With GGA-PBEsol, we obtain for As2 Bi1 Cl2 Li3 [Fmm2, no. 42] (under an applied pressure of 3 GPa) (remark: doubtful) an electronic DOS in a window of about ±0.2 eV centered on the Fermi energy of 0.235 states/eV per atom.
Calculations on NaCrV2O7 [P2/c] with PBE+U yield a max. atomic spin moment m_s of 2.920 Bohr magnetons.
Calculations on Br2 F1 Li1 [P4/mmm, no. 123] with WC yield an average volume per atom of 21.9 A^3/atom.
Calculations on Ca2 O6 Ti1 Zr1 [P4/mmm, no. 123] with SevenNet-l3i5 (machine-learned potential) (remark: without LO-TO splitting) yield a maximum zone-center phonon frequency (no LO-TO splitting) of 833 1/cm.
With GGA-PBE, we obtain for TiMoN2 [P-6m2] an average volume per atom of 9.9 A^3/atom.
With r²SCAN, we obtain for Nb1 Si6 Ti1 W1 [P2, no. 3] an electronic DOS in a window of about ±0.2 eV centered on the Fermi energy of 0.324 states/eV per atom.
Calculations on K1 Mg1 Sb1 [P4/nmm, no. 129] (-3% (001) biaxial strain) with PW91 (remark: doubtful: the result may have an error that comes from the set-up or the analysis) yield a conduction-band effective mass of 0.32 m₀.
With GGA-PBE, we obtain for Hf1 Si2 Ti2 [I4/mmm, no. 139] (+2.4% (110) biaxial strain) an average volume per atom of 17.0 A^3/atom.